Q: What does r2SCAN+rVV10 with HSE06 band edges give for an I-on-S antisite defect (I_{S}) in Ac₃Si₂S₈I in #15 (site 8f at 0.07 0.15 0.54)?
A: The ZPL energy for hole capture by the -1 charge state is 2.37 eV, the reorganization energy for hole capture by the q = -1 defect is 1.28 eV, the average phonon energy ⟨ħω⟩ for hole trapping at a defect of charge -1 is 34 meV, the lower bound on the HR factor for hole capture at charge -1 is 37.7, the classical activation barrier to radiationless hole capture at a centre of charge -1 is 0.24 eV and the luminescence peak if a centre of charge -1 captures a hole radiatively is 1.10 eV.

Task: estimate the DD-RSH-CAM result for a Mg atom occupying an Al lattice site (Mg_{Al}) in kyanite (Al₂SiO₅) in #2 (site 2i at 0.45 0.7 0.7) (remark: further charges may be stable).
Answer: zero-phonon line (ZPL) for electron capture at q = 0 7.74 eV, lattice relaxation energy for electron capture by the 0 charge state 1.80 eV, ⟨ħω⟩ (e⁻ capture, initial q = 0) 84 meV, Huang–Rhys factor (lower bound) for electron capture in the 0 charge state 21.5, classical NMP barrier (e⁻ capture, initial charge state 0) 4.88 eV and emission peak energy for radiative electron capture in charge state 0 5.93 eV

Q: What does r2SCAN with HSE06 band edges give for a Mg atom occupying a Sc lattice site (Mg_{Sc}) in ScTiSbO₆ in #163?
A: The zero-phonon line (ZPL) for electron capture at q = 0 is 3.53 eV, the lattice relaxation energy for electron capture by the 0 charge state is 1.26 eV, the ⟨ħω⟩ (e⁻ capture, initial q = 0) is 57 meV, the Huang–Rhys factor (lower bound) for electron capture in the 0 charge state is 21.9, the classical NMP barrier (e⁻ capture, initial charge state 0) is 1.03 eV and the emission peak energy for radiative electron capture in charge state 0 is 2.27 eV.

Task: estimate the HSE06 result for the Si self-interstitial (Siᵢ) in beta-Si₃N₄.
Answer: zero-phonon line (ZPL) for electron capture at q = +2 3.69 eV, lattice relaxation energy for electron capture by the +2 charge state 0.62 eV, ⟨ħω⟩ (e⁻ capture, initial q = +2) 84 meV, Huang–Rhys factor (lower bound) for electron capture in the +2 charge state 7.3, classical NMP barrier (e⁻ capture, initial charge state +2) 3.82 eV and emission peak energy for radiative electron capture in charge state +2 3.07 eV

Q: What does r2SCAN with HSE06 band edges give for Ce on Zn's site in ilmenite-type ZnTiO3 in R-3?
A: The ZPL energy for hole capture by the +1 charge state is 2.93 eV, the reorganization energy for hole capture by the q = +1 defect is 0.67 eV, the average phonon energy ⟨ħω⟩ for hole trapping at a defect of charge +1 is 74 meV, the lower bound on the HR factor for hole capture at charge +1 is 9.0, the classical activation barrier to radiationless hole capture at a centre of charge +1 is 1.91 eV and the luminescence peak if a centre of charge +1 captures a hole radiatively is 2.26 eV.

Q: What does r2SCAN+rVV10 with HSE06 band edges give for a Co atom occupying a Cu lattice site (Co_{Cu}) in Cu₂Al₂Te₃S in #5 (remark: further charges may be stable)?
A: The zero-phonon line (ZPL) for electron capture at q = +1 is 1.45 eV, the lattice relaxation energy for electron capture by the +1 charge state is 0.17 eV, the ⟨ħω⟩ (e⁻ capture, initial q = +1) is 27 meV, the Huang–Rhys factor (lower bound) for electron capture in the +1 charge state is 6.2, the classical NMP barrier (e⁻ capture, initial charge state +1) is 2.49 eV and the emission peak energy for radiative electron capture in charge state +1 is 1.28 eV.

Q: What does r2SCAN with HSE06 band edges give for a S vacancy (V_{S}) in AgZn₃GaS₅ in #1 (site 1a at 0.1 0.13 0.4) (remark: further charges may be stable)?
A: The zero-phonon line (ZPL) for electron capture at q = +2 is 1.44 eV, the lattice relaxation energy for electron capture by the +2 charge state is 1.10 eV, the ⟨ħω⟩ (e⁻ capture, initial q = +2) is 19 meV and the classical NMP barrier (e⁻ capture, initial charge state +2) is 0.03 eV.

Q: What does HSE06 give for Cl on O's site in InNbO4 in P2/c (site 4g at 0.24 0.12 0.6)?
A: The ZPL energy for hole capture by the 0 charge state is 4.02 eV, the reorganization energy for hole capture by the q = 0 defect is 0.96 eV, the average phonon energy ⟨ħω⟩ for hole trapping at a defect of charge 0 is 74 meV, the lower bound on the HR factor for hole capture at charge 0 is 12.8, the classical activation barrier to radiationless hole capture at a centre of charge 0 is 2.46 eV and the luminescence peak if a centre of charge 0 captures a hole radiatively is 3.07 eV.

Task: estimate the r2SCAN with HSE06 band edges result for the F self-interstitial (Fᵢ) in LiAsF₆ in #148.
Answer: ZPL energy for hole capture by the -1 charge state 4.83 eV, reorganization energy for hole capture by the q = -1 defect 2.52 eV, average phonon energy ⟨ħω⟩ for hole trapping at a defect of charge -1 28 meV, lower bound on the HR factor for hole capture at charge -1 89.4, classical activation barrier to radiationless hole capture at a centre of charge -1 0.53 eV and luminescence peak if a centre of charge -1 captures a hole radiatively 2.31 eV

Task: estimate the r2SCAN with HSE06 band edges result for a H interstitial defect (Hᵢ) in Ga₄TiO₈ in #12 (remark: further charges may be stable).
Answer: ZPL energy for hole capture by the 0 charge state 3.50 eV, reorganization energy for hole capture by the q = 0 defect 0.75 eV, average phonon energy ⟨ħω⟩ for hole trapping at a defect of charge 0 79 meV, lower bound on the HR factor for hole capture at charge 0 9.5, classical activation barrier to radiationless hole capture at a centre of charge 0 2.53 eV and luminescence peak if a centre of charge 0 captures a hole radiatively 2.75 eV

Task: estimate the r2SCAN+rVV10 with HSE06 band edges result for Se on As's site in Ba2AsSe3Br in Pnma (remark: further charges may be stable).
Answer: zero-phonon line (ZPL) for electron capture at q = 0 1.27 eV, lattice relaxation energy for electron capture by the 0 charge state 0.35 eV, ⟨ħω⟩ (e⁻ capture, initial q = 0) 15 meV, Huang–Rhys factor (lower bound) for electron capture in the 0 charge state 24.2, classical NMP barrier (e⁻ capture, initial charge state 0) 0.59 eV and emission peak energy for radiative electron capture in charge state 0 0.91 eV

Task: estimate the r2SCAN with HSE06 band edges result for interstitial S in chalcopyrite AgGaS2 in I-42d.
Answer: zero-phonon line (ZPL) for electron capture at q = +1 1.75 eV, lattice relaxation energy for electron capture by the +1 charge state 0.21 eV, ⟨ħω⟩ (e⁻ capture, initial q = +1) 38 meV, Huang–Rhys factor (lower bound) for electron capture in the +1 charge state 5.4, classical NMP barrier (e⁻ capture, initial charge state +1) 2.88 eV and emission peak energy for radiative electron capture in charge state +1 1.54 eV

Task: estimate the r2SCAN+rVV10 with HSE06 band edges result for a Sb vacancy (V_{Sb}) in anti-Ruddlesden-Popper Ca₄Sb₂O (remark: further charges may be stable).
Answer: zero-phonon line (ZPL) for electron capture at q = +2 0.96 eV, lattice relaxation energy for electron capture by the +2 charge state 0.36 eV, ⟨ħω⟩ (e⁻ capture, initial q = +2) 28 meV, Huang–Rhys factor (lower bound) for electron capture in the +2 charge state 12.8, classical NMP barrier (e⁻ capture, initial charge state +2) 0.25 eV and emission peak energy for radiative electron capture in charge state +2 0.60 eV

Task: estimate the DD-RSH-CAM result for an O vacancy (V_{O}) in cubic BaSnO₃ (remark: further charges may be stable).
Answer: ZPL energy for hole capture by the +1 charge state 3.26 eV, reorganization energy for hole capture by the q = +1 defect 0.88 eV, average phonon energy ⟨ħω⟩ for hole trapping at a defect of charge +1 53 meV, lower bound on the HR factor for hole capture at charge +1 16.7, classical activation barrier to radiationless hole capture at a centre of charge +1 1.60 eV and luminescence peak if a centre of charge +1 captures a hole radiatively 2.38 eV

Q: What does HSE06 give for a Pd atom occupying an Al lattice site (Pd_{Al}) in wurtzite AlN in #186?
A: The zero-phonon line (ZPL) for electron capture at q = 0 is 3.09 eV, the lattice relaxation energy for electron capture by the 0 charge state is 0.57 eV, the ⟨ħω⟩ (e⁻ capture, initial q = 0) is 85 meV, the Huang–Rhys factor (lower bound) for electron capture in the 0 charge state is 6.7, the classical NMP barrier (e⁻ capture, initial charge state 0) is 2.79 eV and the emission peak energy for radiative electron capture in charge state 0 is 2.52 eV.

Task: estimate the r2SCAN with HSE06 band edges result for Cl on S's site in AgCu2PS4 in I-42m.
Answer: ZPL energy for hole capture by the -1 charge state 1.31 eV, reorganization energy for hole capture by the q = -1 defect 0.25 eV, average phonon energy ⟨ħω⟩ for hole trapping at a defect of charge -1 24 meV, classical activation barrier to radiationless hole capture at a centre of charge -1 1.13 eV, luminescence peak if a centre of charge -1 captures a hole radiatively 1.06 eV and photoluminescence linewidth at 300 K for recombination of a valence-band hole with the defect in charge state -1 0.28 eV